Relaxed structures from a DFT study of these cases:
- H2 adsorbed on TiN(111), with a full layer of O in the places of the next N, and H on one O in three, carrying the product of O-H* + Ru(tmm)(CO)3 → O-Ru(CO)3(tmm·H)*
- the reaction Ru(CO)3(tmm·H)* + H2 → RuH(CO)3(tmm·H)* + H* (with that H on an atom that held the fragment) on TiN(111), with a full layer of O in the places of the next N, and H on one O in three, carrying the product of O-H* + Ru(tmm)(CO)3 → O-Ru(CO)3(tmm·H)*
- the reaction Ru(CO)3(tmm·H)* + H2 → RuH(CO)3* + tmm·H2 on TiN(111), with a full layer of O in the places of the next N, and H on one O in three, carrying the product of O-H* + Ru(tmm)(CO)3 → O-Ru(CO)3(tmm·H)*

They can include metastable forms and reference structures, such as a clean host or a free molecule. Learned potentials proposed many of the starting structures, and made any amorphous part.

A slab (C3H4N36O27RuTi48), relaxed in r2SCAN+rVV10 with the first 48 atoms held:
119
Lattice="10.3475 0 0 -5.1737 8.9612 0 0 0 30" pbc="T T F"
O 1.725 0 6
O 6.898 0 6
O -0.862 1.494 6
O 4.312 1.494 6
O 1.725 2.987 6
O 6.898 2.987 6
O -0.862 4.481 6
O 4.312 4.481 6
O -3.449 5.974 6
O 1.725 5.974 6
O -0.862 7.468 6
O 4.312 7.468 6
Ti 3.449 0 6.95
Ti 8.623 0 6.95
Ti 0.862 1.494 6.95
Ti 6.036 1.494 6.95
Ti -1.725 2.987 6.95
Ti 3.449 2.987 6.95
Ti 0.862 4.481 6.95
Ti 6.036 4.481 6.95
Ti -1.725 5.974 6.95
Ti 3.449 5.974 6.95
Ti -4.312 7.468 6.95
Ti 0.862 7.468 6.95
N 0 0 8.17
N 5.174 0 8.17
N 2.587 1.494 8.17
N 7.761 1.494 8.17
N 0 2.987 8.17
N 5.174 2.987 8.17
N -2.587 4.481 8.17
N 2.587 4.481 8.17
N 0 5.974 8.17
N 5.174 5.974 8.17
N -2.587 7.468 8.17
N 2.587 7.468 8.17
Ti 1.725 0 9.389
Ti 6.898 0 9.389
Ti -0.862 1.494 9.389
Ti 4.312 1.494 9.389
Ti 1.725 2.987 9.389
Ti 6.898 2.987 9.389
Ti -0.862 4.481 9.389
Ti 4.312 4.481 9.389
Ti -3.449 5.974 9.389
Ti 1.725 5.974 9.389
Ti -0.862 7.468 9.389
Ti 4.312 7.468 9.389
N 0.865 1.495 10.616
N 6.033 1.495 10.611
N -1.72 2.986 10.611
N 3.454 2.986 10.616
N 0.863 4.479 10.61
N 6.029 4.475 10.616
N -1.73 5.98 10.61
N 3.448 5.975 10.61
N -4.309 7.467 10.614
N 0.865 7.469 10.608
N -1.729 8.956 10.613
N 3.449 8.958 10.609
Ti 5.165 0 11.831
Ti 10.341 0.002 11.833
Ti 7.76 1.498 11.825
Ti 0.009 2.991 11.841
Ti 2.59 4.476 11.836
Ti 7.758 4.482 11.827
Ti -0.009 5.977 11.824
Ti 5.168 5.975 11.843
Ti 2.591 7.466 11.844
Ti 2.594 1.492 11.853
Ti 5.179 2.97 11.853
Ti -2.593 7.47 11.852
N 1.73 8.959 13.042
N -0.856 1.497 13.066
N 4.316 1.504 13.076
N 1.711 2.978 13.07
N 6.884 2.993 13.061
N -0.861 4.464 13.055
N 4.306 4.482 13.08
N -3.445 5.984 13.066
N 1.737 5.972 13.052
N -0.874 7.47 13.065
N 4.3 7.461 13.066
N -3.434 8.948 13.08
Ti 6.065 1.426 14.227
Ti 8.541 2.977 14.24
Ti 0.901 4.533 14.229
Ti 6.067 4.553 14.249
Ti -1.691 5.899 14.236
Ti 0.838 7.457 14.215
Ti 8.648 0.007 14.252
Ti 3.519 0.058 14.272
Ti 0.908 1.416 14.262
Ti 3.367 2.998 14.257
Ti 3.455 5.967 14.314
Ti 5.955 7.469 14.252
O 7.759 1.492 15.239
O -0.012 5.964 15.226
O 10.338 0.004 15.269
O 2.595 1.488 15.272
O 2.574 4.49 15.273
O 7.761 4.476 15.256
O 5.171 5.971 15.271
O -0.006 2.987 15.379
O 5.176 2.986 15.384
O -2.582 7.459 15.387
O 2.548 7.503 15.362
O 0.08 8.931 15.355
H -0.016 3.013 16.343
H 5.17 2.998 16.346
H -2.611 7.442 16.349
Ru 1.588 8.034 17.219
C 7.871 0.663 17.497
C 0.869 6.244 17.485
O 8.569 1.444 17.947
O 0.581 5.226 17.909
H 2.693 7.434 18.146
C 0.627 8.553 18.705
O 0.029 8.871 19.631
